Calculated properties

Calculations on CuHgCoF6 (space group C2/c) with r2SCAN+U yield a net moment of 0.0 μB per atom. With r²SCAN, we obtain for tetragonal U3Si a net moment of 0.4 μB per atom. Calculations on YMn6Ga2Sn4 (space group P6/mmm) with r²SCAN yield a net moment of 1.6 μB per atom. Calculations on BiRuO4 (space group P21/c) with r²SCAN yield a net moment of 0.0 μB per atom. Calculations on ZrCo4B4 (space group P42/n) with r²SCAN yield a net moment of 0.0 μB per atom. With r²SCAN, we obtain for TiCuZn6 (space group P4/mmm) a net moment of 0.0 μB per atom. With r²SCAN, we obtain for K3Y3RhO8 (space group R-3m) a net moment of 0.0 μB per atom. With r²SCAN, we obtain for Fe2HfSn (space group Fm-3m) a net moment of 0.0 μB per atom. With r²SCAN, we obtain for Ce2PtIn8 (space group P4/mmm) a net moment of 0.0 μB per atom. With r²SCAN, we obtain for Pd12Cu3Ga (space group P4/mmm) a net moment of 0.0 μB per atom. With r2SCAN+U, we obtain for Cs4UBr7 (space group C2/m) a net moment of 0.2 μB per atom. Calculations on Cs4Ni3F10 (space group Cmce) with r2SCAN+U yield a net moment of 0.0 μB per atom. Calculations on Rb3Fe2S4 (space group Pnma) with r2SCAN+rVV10 yield a net moment of 0.0 μB per atom. Calculations on FePd4In (space group C2/m) with r²SCAN yield a net moment of 0.6 μB per atom. Calculations on Ti3PdZn4 (space group P4/mmm) with r²SCAN yield a net moment of 0.0 μB per atom. Calculations on LaPuCl6 (space group P-6) with r2SCAN+rVV10 yield a net moment of 0.6 μB per atom. Calculations on V2FeCoP2 (space group Pmc21) with r²SCAN yield a net moment of 0.0 μB per atom. With r²SCAN, we obtain for Ce2CuGe6 (space group Amm2) a net moment of 0.1 μB per atom. With r²SCAN, we obtain for Ti3Fe4P4 (space group Immm) a net moment of 0.0 μB per atom. With r²SCAN, we obtain for Rb2AmP4O12 (space group I-4) a net moment of 0.4 μB per atom. With r2SCAN+rVV10, we obtain for VS2 (space group P63/mmc) a net moment of 0.3 μB per atom. Calculations on 6H-perovskite Ba3YbRu2O9 with r²SCAN yield a net moment of 0.1 μB per atom. Calculations on Ti3Te2Se2 (space group C2/m) with r²SCAN yield a net moment of 0.1 μB per atom. Calculations on RbGdZnSe3 (space group Cmcm) with r2SCAN+rVV10 yield a net moment of 0.0 μB per atom.